Simulation summary

amorphous In-Ga-Zn-O (In:Ga:Zn = 1:2:1), In atom (with a share of the trapped electrons; neighbours O at 2.12, 2.14, 2.22, 2.31 and 2.52 Å; nearest metal Ga at 2.60 Å; 4.31 Å from the defect) at interstitial H (charge -1; as a hydroxyl; nearest metals Ga at 2.4 Å, In at 2.5 Å, Ga at 2.8 Å, Ga at 2.9 Å and In at 3.0 Å) / r²SCAN ΔSCF (remark: not checked against measurements; a learned potential made the glass; it may ionize in a larger cell; metals trap two of the electrons, and in HSE06 such forms are almost never as stable as charge +1; includes a lasting rearrangement of the glass; without the cell's charged background, about 0.2 eV higher per unit of positive charge) / XPS chemical shift ΔE$_b$ of the In 3d level relative to its mean in the defect-free film: -0.89 eV
Mg-doped tetragonal (P42/nmc) Hf$_{0.5}$Zr$_{0.5}$O$_2$ with Mg on 3.12% of cation sites and compensating vacancies on 1.56% of O sites, film constrained in plane to the (001) net of the polar phase, biaxially strained by -2%, own lowest-energy orientation, alloy modeled by one Zr$_{16}$Hf$_{15}$MgO$_{63}$ SQS / r²SCAN+rVV10 / effective number of nearest neighbors of Mg: 4.9 / average bond length of Mg: 2.078 Å / effective number of nearest neighbors of Hf: 6.6 / average bond length of Hf: 2.129 Å / effective number of nearest neighbors of Zr: 6.6 / average bond length of Zr: 2.146 Å
Ru(10$\bar{1}$5) carrying a 1,3-cyclohexadiene adlayer, 1.69 nm² cell, chd: 1,3-cyclohexadiene / optB88-vdW//rev-vdW-DF2 (remark: not checked against measurements; at best metastable in rev-vdW-DF2; a forced packing, past saturation) / mean adsorption energy per adsorbate at 4.1 per nm² (negative values mean binding): -1.25 eV
bare Mo(110) surface, reaction RuO4 → RuO3* + O* (dissociative adsorption), 1.12 nm² surface cell / r²SCAN+rVV10 (remark: this method missed its lab check on barriers; a lower path may exist; no saddle was found) / E$_a$ from the start of the path: 0.00 eV
4H-SiC [P63mc], interstitial Co, net spin 1 μB at charge 0 and 0 μB at charge -1 / r²SCAN + one-dimensional multiphonon theory with HSE06 coupling (remark: one charge is never the lowest (negative U); other routes probably dominate; such values missed their lab check badly, and real capture can be far faster) / direct multiphonon electron capture cross-section at 300 K, charge state 0: 1.6e-19 cm²
the aqueous cleavage of the Si-N bond of Si(NH2)3-NH2 (a cluster model of silicon nitride) by water (helped by H2PO4⁻), 3 further explicit waters, etchant at 1 mol/L, associative path / ωB97M-V/SMD//B3LYP-D4 (remark: this method missed its lab check) / Gibbs energy of the seventh transition state relative to the separated reactants (Si-N breaks, 25 °C): -17.5 kJ/mol / G(product complex) − G(separated reactants) at 25 °C: -78.1 kJ/mol
borophosphosilicate glass with three B and two P to 14 Si (modelled as Si28B6P4O75), reaction Si-O + NH3 → Si-NH2 + H-O of one molecule with one Si-O bond, at one 1.61 Å bond picked as typical, with the attacked Si bonded to 4 O, and the leaving O to 2 Si at an angle of 139° to the bond / PBE0-D3(BJ) on r²SCAN+rVV10 geometries (remark: not checked against measurements; the glass is a bond-switching model) / energy of the molecular precursor state relative to the gas-phase molecule plus the empty glass: -0.44 eV
gas-phase reaction HfF4(C2H4) → HfF4 + C2H4 / ωB97M-V//PBE0-D3(BJ) (remark: not checked against measurements) / bond-breaking enthalpy at 298 K: 33.0 kJ/mol / reaction Gibbs free energy at 298 K and 1 bar: -2 kJ/mol / reaction Gibbs free energy at 500 K and 1 bar: -28 kJ/mol / reaction Gibbs free energy at 700 K and 1 bar: -53 kJ/mol
amorphous SiO$_2$ after drying, with exposed, strained Si and a free OH coverage of 1.4 per nm², reaction PCl3 → PCl2* + Cl* (opening one of the surface's Si-O bonds), supercell area 1.45 nm², p$_{gas}$ = 10 Pa / transition-state theory on rev-vdW-DF2//r²SCAN+rVV10 (remark: this method missed its lab check on sticking probabilities; one patch of a glass that a learned potential made; the product can fall back, so it assumes a further step that takes 1 s; the slab has a lower form) / log10(net TOF / s⁻¹) at 150 °C, without competing reactions: -1.3 / log10(net TOF / s⁻¹) at 250 °C, without competing reactions: -1.4 / log10(net TOF / s⁻¹) at 350 °C, without competing reactions: -3.0 / log10(net TOF / s⁻¹) at 450 °C, without competing reactions: -4.4
hexagonal gallium mononitride, $\mathrm{V_{Ga}}$-$\mathrm{Zn_{Ga}}$ pair, in the energetically most favorable arrangement on its migration route / GGA-PBEsol (remark: the pair may not be bound; a rival form or path lies close; not checked against measurements) / lowest principal value of the force dipole tensor at defect charge q = -4, Fermi level at the top of the valence band (positive when it dilates the crystal): 4.9 eV / intermediate principal double-force moment of the defect (elastic dipole, positive = expansive), charge -4, Fermi level at the top of the valence band: 4.9 eV / elastic dipole tensor, max. principal value (q = -4, E$_F$ at VBM, > 0 for expansion): 14.8 eV
molybdenum hemicarbide [Pbcn, No. 60], r²SCAN meta-GGA geometry, axes labelled b, c, a from longest to shortest / r²SCAN + Boltzmann transport with a constant mean free path (remark: not checked against measurements) / orbital magnetoresistance with the field perpendicular to the current (three-axis average, field × mean free path = 100 T nm): 3.1 % / orbital magnetoresistance with the field perpendicular to the current (three-axis average, field × mean free path = 1000 T nm): 61 % / orbital magnetoresistance with field parallel to current (average of three axes, B times mean free path = 100 T nm): 1.6 % / orbital magnetoresistance with field parallel to current (average of three axes, B times mean free path = 1000 T nm): 26 %
polar orthorhombic (Pca21) Hf0.5Zr0.5O2 with Al on 6.25% of the cation sites, Ga on 6.25% of the cation sites and compensating vacancies on 3.12% of the O sites, stress-free, one quasi-random Hf14Zr14Al2Ga2O62 cell / HSE (remark: not checked against measurements; the polar phase is strongly distorted) / a: 5.263 Å / unit-cell dimension along the b axis: 5.014 Å / c: 5.061 Å
amorphous In-Ga-Zn-O (In:Ga:Zn = 4:1:1), O atom (bonded to 2 In and 1 Ga; 3.12 Å from the defect) at an O vacancy holding one H (charge +1; as H on metal; the missing O was bonded to 3 In and 1 Ga; nearest metals In at 2.2 Å, In at 2.2 Å, In at 2.3 Å, Ga at 2.4 Å and In at 3.1 Å) / HSE06 on r²SCAN geometries (remark: such values missed their lab check; a learned potential made the glass) / ¹⁷O quadrupolar coupling constant C_Q: 5.19 MHz
single gas-phase pair of neutral Li and In atoms, for the lowest state found, signed by the polarity of the indium end / scalar-relativistic r²SCAN / dipole moment at a separation of 2.4 Å: -3.81 D
single gas-phase pair of neutral F and Cl atoms, lowest electronic state found, classical scattering, repulsive part of the potential, vs. center-of-mass energy / scalar-relativistic PBE0 (remark: not checked against measurements) / σ$_m$ at 100 eV: 2.07 Å² / σ$_m$ at 300 eV: 1.24 Å² / σ$_m$ at 1000 eV: 0.551 Å² / σ$_m$ at 3000 eV: 0.219 Å²
freestanding (100)-oriented HfO$_2$ thin film 6 cation layers thick, cut from the ferroelectric orthorhombic Pca2_1 phase, polar axis c, 1×2 cell, bare, doped with 1 Ti for Hf per 51 Å² cell, dopants in the second cation layer / one-shot HSE06 on r²SCAN+rVV10 orbitals and geometries (remark: the same calculation in r2SCAN+rVV10 missed its lab check; the doped film is only metastable with the dopants in the middle) / Ti segregation energy relative to the film centre (negative if favourable): -0.073 eV per Ti
ZrO$_2$ with the monoclinic P21/c structure and 3.12% cationic substitution by Sn, 0 GPa, Zr$_{31}$SnO$_{64}$ quasirandom supercell, single configuration / GGA-PBEsol (remark: not checked against measurements) / mean optical dielectric constant: 5.30
the aqueous cleavage of the Si-Ge bond of SiH(GeH3)(OH)-GeH3 (a cluster model of SiGe) by HF2⁻, 3 further explicit waters, etchant at 1 mol/L, associative path / LC-ωPBE-D3(BJ)/SMD//B3LYP-D4 (remark: this method missed its lab check) / Gibbs free energy of the reactant complex relative to the separated reactants at 25 °C: 19.8 kJ/mol / Gibbs free energy of the first transition state (Si-F bond formation) relative to the separated reactants at 25 °C: 58.0 kJ/mol / ΔG(INT1, adduct) at 25 °C relative to separated reactants: 40.5 kJ/mol / ΔG‡(TS2) with respect to the separated reactants for Si–Ge bond scission at 25 °C: 69.9 kJ/mol / Gibbs free energy of the second intermediate (bond cleaved, new group on the central atom) relative to the separated reactants at 25 °C: 68.7 kJ/mol / ΔG‡ for Si-F bond formation via TS3 measured from the separated reactants at 25 °C: 75.2 kJ/mol
a-SiC:H (42 at.% H, Si$_{40}$C$_{44}$H$_{60}$), reaction Si-Si + HCl → Si-Cl + H-Si of one molecule with one Si-Si bond, minimum encountered when sampling such bonds / PBE0-D3(BJ) on r²SCAN+rVV10 geometries (remark: the same calculation in r2SCAN+rVV10 missed its lab check on reaction energies; the glass is a bond-switching model) / net reaction energy E$_{rxn}$ (reference: molecule in vacuum and empty glass matrix, negative values favorable): -1.00 eV
a-GaZnO (Ga:Zn = 5:1), O atom (bonded to 2 Ga and 1 Zn at 1.83 to 1.98 Å), pristine, quenched model 1 / r²SCAN with semicore states (remark: such values missed their lab check; a learned potential made the glass) / ¹⁷O quadrupolar coupling constant C_Q: 4.65 MHz
Li adatom on free-standing graphene with a divacancy having 4 edge C atoms substituted by N, where the atom settles on the sheet / r²SCAN+rVV10 / Bader charge on the Li atom: 0.88 e / r$_{min}$(Li–N): 1.92 Å
Cl_O in amorphous In-Ga-Zn-O (In:Ga:Zn = 2:3:1), mean of the values at the individual sites / DD-PBE0 (remark: a learned potential made the glass; not checked against measurements; the sites that gave a value needn't be typical) / energy change on filling the oxygen vacancy from ½Cl$_2$ (charge 0 before and +1 after, Fermi level at the conduction band edge, negative if favourable): -0.94 eV / energy change on filling the oxygen vacancy from ½Cl$_2$ (charge +2 before and +1 after, Fermi level at the conduction band edge, negative if favourable): -2.29 eV
W [Im-3m], interstitial N / PBEsol + defect scattering theory (remark: spin-orbit coupling would change it) / dilute-limit defect resistivity per at.%: 7.67 μΩ cm per at.%
an isolated pair of neutral Na and Zn atoms, lowest electronic state found, relative to the separate atoms / scalar-relativistic r²SCAN (remark: not checked against measurements) / interaction energy ΔE$_{int}$ at 0.45 Å: 892.8 eV / interaction energy ΔE$_{int}$ at 0.5 Å: 656.0 eV / interaction energy ΔE$_{int}$ at 0.6 Å: 377.2 eV / interaction energy ΔE$_{int}$ at 0.7 Å: 231.7 eV / interaction energy ΔE$_{int}$ at 0.8 Å: 143.0 eV / interaction energy ΔE$_{int}$ at 0.9 Å: 87.18 eV
the reaction CCHCHC(C)O* → CCHCHCC* + O* on Rh(211) / harmonic transition-state theory on rev-vdW-DF2 (remark: this method missed its lab check on barriers) / log10 of the forward rate constant in s⁻¹ at 200 °C: -1.5 / log10 of the forward rate constant in s⁻¹ at 300 °C: 1.1 / log10 of the forward rate constant in s⁻¹ at 400 °C: 3.0 / log10 of the reverse rate coefficient in s⁻¹ per surface site at 300 °C, for unit coverages of the reacting species: 1.4
gas-phase unimolecular decomposition of the IrO$_2$H$_2$ cation to IrO$_2$H + H⁺ / ωB97M-V//ωB97X-D3(BJ) (remark: not checked against measurements; unsure, as CCSD(T) disagrees) / dissociation energy at 0 K: 5.90 eV
amorphous Si3N4 with 4.3 NH2 and 4.3 NH per nm², reaction C3H7Cl2Si* + H2 → C3H8Cl2Si + H* at a full inhibitor layer of trichloro(propyl)silane (bound by Si(nPr)Cl3 + H* → SiC3H7Cl2* + HCl; 2.6 per nm²), 1.16 nm² cell / r²SCAN+rVV10 (remark: its edge-sharing tetrahedra may be unusually reactive; one patch of a glass that a learned potential made; the slab has a lower form) / length of the H-N bond created by the reaction, measured in the product: 1.01 Å
pentatungsten trisilicide [I4/mcm, No. 140], point defect $\mathrm{V_{Si}}$, Si(8h) / r²SCAN / defect relaxation volume (192-site supercell): -4.7 Å³ / shortest vacancy–W distance: 2.48 Å
gaseous SiH2MeCl, name: chloro(methyl)silane / ωB97M-V without VV10//ωB97X-D3(BJ) (remark: not checked against measurements) / average static electronic dipole polarizability: 8.07 Å³
gas-phase negative ion formation via e⁻ + RuF₂(CO)₂ → RuF(CO)₂ + F⁻ / ωB97M-V//ωB97X-D3(BJ) (remark: not checked against measurements; a ground state's spin is unsure) / thermochemical threshold at 0 K: -0.02 eV
H-covered Si(100) at 13.5 H atoms/nm², starting from the clean p(2×2) buckled-dimer surface, 1.18 nm² surface cell / r²SCAN+rVV10 (remark: a rebuilt layer, which a real surface needn't reach; from a provisional projection) / ICOHP_avg,before of retained Si–Si back bonds for surface Si that ends up bonded to 1 added H: -5.31 eV / mean ICOHP of the intact Si–Si back bonds after modification, for surface Si bonded to 1 added H: -5.54 eV
antipolar orthorhombic Pbca ZrO$_2$ with 4.69% uncompensated O vacancies on the O sites, fully relaxed Zr$_{32}$O$_{61}$ supercell / HSE06 on r²SCAN+rVV10 geometries (remark: not checked against measurements) / calculated band gap (counting any defect levels): 1.9 eV